Calculated properties

r2SCAN meta-GGA run on BeMgTe4Zn2 (#82) finished: theoretical density = 4.96 g/cm^3, signed distance to the hull of all other phases (positive above) = 28 meV/atom, atomisation energy per atom = 2.83 eV/atom
r2SCAN meta-GGA run on Cd3Hg4Mg (#139) finished: theoretical density = 10.73 g/cm^3, signed distance to the hull of all other phases (positive above) = 30 meV/atom, total DOS at the Fermi energy = 0.37 per eV per atom
r2SCAN meta-GGA run on Ga3Al3O8 (P-1) finished: theoretical density = 4.13 g/cm^3, signed distance to the hull of all other phases (positive above) = 38 meV/atom, atomisation energy per atom = 5.61 eV/atom
r2SCAN+rVV10 run on CsInSb4 (#15) finished: theoretical density = 5.05 g/cm^3, atomisation energy per atom = 2.72 eV/atom
rev-vdW-DF2 run on Cs2F6NaSb (#225) finished: theoretical density = 4.60 g/cm^3, signed distance to the hull of all other phases (positive above) = 22 meV/atom
r2SCAN meta-GGA run on CuO2Pd (#47) finished: theoretical density = 7.18 g/cm^3, signed distance to the hull of all other phases (positive above) = 48 meV/atom, atomisation energy per atom = 4.07 eV/atom, total DOS at the Fermi energy = 0.30 per eV per atom
r2SCAN meta-GGA run on N3PSi (#9) finished: theoretical density = 3.00 g/cm^3, signed distance to the hull of all other phases (positive above) = 8 meV/atom, atomisation energy per atom = 5.29 eV/atom
r2SCAN+rVV10 run on Ge5P12Se5 (Pm) finished: theoretical density = 3.83 g/cm^3, signed distance to the hull of all other phases (positive above) = 40 meV/atom, atomisation energy per atom = 3.55 eV/atom
r2SCAN meta-GGA run on CoNi3 (#187) finished: theoretical density = 9.23 g/cm^3, signed distance to the hull of all other phases (positive above) = 28 meV/atom, atomisation energy per atom = 4.66 eV/atom, total DOS at the Fermi energy = 1.13 per eV per atom
r2SCAN+rVV10 run on LaRh4Sb9Sn3 (#146) finished: theoretical density = 8.24 g/cm^3, signed distance to the hull of all other phases (positive above) = -13 meV/atom, atomisation energy per atom = 4.28 eV/atom, total DOS at the Fermi energy = 0.00 per eV per atom
r2SCAN meta-GGA run on AlGaS4Zn (#82) finished: theoretical density = 3.29 g/cm^3, signed distance to the hull of all other phases (positive above) = 3 meV/atom, atomisation energy per atom = 3.86 eV/atom
r2SCAN meta-GGA run on CeO16Zr7 (#111) finished: theoretical density = 4.85 g/cm^3, atomisation energy per atom = 7.38 eV/atom
r2SCAN meta-GGA run on ZrCoAs (F-43m) finished: theoretical density = 7.65 g/cm^3, signed distance to the hull of all other phases (positive above) = -3 meV/atom, atomisation energy per atom = 5.32 eV/atom
r2SCAN meta-GGA run on Pd6YZr (#225) finished: theoretical density = 10.30 g/cm^3, signed distance to the hull of all other phases (positive above) = 6 meV/atom, atomisation energy per atom = 5.18 eV/atom, total DOS at the Fermi energy = 0.14 per eV per atom
r2SCAN meta-GGA run on Ge4Ru4Sc (#139) finished: theoretical density = 8.82 g/cm^3, signed distance to the hull of all other phases (positive above) = 109 meV/atom, atomisation energy per atom = 5.33 eV/atom, total DOS at the Fermi energy = 0.33 per eV per atom
r2SCAN meta-GGA run on GeO5TaTl (#62) finished: theoretical density = 7.93 g/cm^3, signed distance to the hull of all other phases (positive above) = 80 meV/atom, atomisation energy per atom = 5.68 eV/atom